DFT results

| crystal | method | remark | stacking fault energy [J/m²] |
|---|---|---|---|
| superlattice intrinsic stacking fault on (1 1 1) with displacement vector 1/3[-1 -1 2] in L12 Al3Sc | RPBE | not checked against measurements | 0.198 |